Calculated properties

Q: What does r2SCAN+D4 give for a (11-20)-oriented surface of ordered Hg0.5Zn0.5Te (#160) (4.4 Å thick film)?
A: The electron affinity is 3.53 eV.